DFT results

Formula, Space group, Method, Remark, Result
NbCoCu, Imma, MACE-MPA-0 (machine-learned potential), -, GH 72.91 GPa; aggregate Young's modulus Y (VRH) 195.7 GPa; Poisson's ratio from the Hill-averaged bulk and shear moduli 0.342
BiVO4, P4/nbm, PET-OMAD-S (machine-learned potential), -, GH 47.10 GPa; aggregate Young's modulus Y (VRH) 125.8 GPa; stiffness matrix element C11 171.6 GPa; stiffness matrix element C12 88.88 GPa; stiffness matrix element C13 108.1 GPa; stiffness matrix element C33 210.3 GPa
CuGaI₄, C2/m, LDA, doubtful, GH 11.16 GPa; aggregate Young's modulus Y (VRH) 28.82 GPa; Poisson's ratio from the Hill-averaged bulk and shear moduli 0.291
Bi2Br3I3, Cm, MACE-MPA-0+D3(BJ) (machine-learned potential), -, GH 4.49 GPa; aggregate Young's modulus Y (VRH) 11.25 GPa; Poisson's ratio from the Hill-averaged bulk and shear moduli 0.252
CsKCl₂, P4/mmm, PBE+D3(BJ), -, GH 11.07 GPa; aggregate Young's modulus Y (VRH) 27.85 GPa; Poisson's ratio from the Hill-averaged bulk and shear moduli 0.258; longitudinal sound velocity vl (polycrystalline) 3.275 km s⁻¹; aggregate shear-wave velocity VS 1.871 km s⁻¹; Debye temperature derived from elastic moduli 195.2 K
SnGe₂SeTe₂, Cm, PBEsol, -, GH 27.18 GPa; aggregate Young's modulus Y (VRH) 67.05 GPa; Poisson's ratio from the Hill-averaged bulk and shear moduli 0.234; longitudinal sound velocity vl (polycrystalline) 3.521 km s⁻¹; aggregate shear-wave velocity VS 2.076 km s⁻¹; Debye temperature derived from elastic moduli 230.4 K
FeCoPtNi, Cm, PET-OMat-S (machine-learned potential), -, GH 82.45 GPa; aggregate Young's modulus Y (VRH) 210.2 GPa; ω_max(Γ) of the simulation cell 264.6 1/cm; alloy formation enthalpy from the Pmm2 parent compounds FePt₂Ni and FeCo₂Ni -16.25 meV atom⁻¹
Al₄PSb₃, Amm2, PBEsol, -, "GH 31.59 GPa; aggregate Young's modulus Y (VRH) 80.45 GPa; Poisson's ratio from the Hill-averaged bulk and shear moduli 0.273; hardness (Vickers, empirical estimate) 4.770 GPa; longitudinal sound velocity vl (polycrystalline) 5.103 km s⁻¹; aggregate shear-wave velocity VS 2.850 km s⁻¹"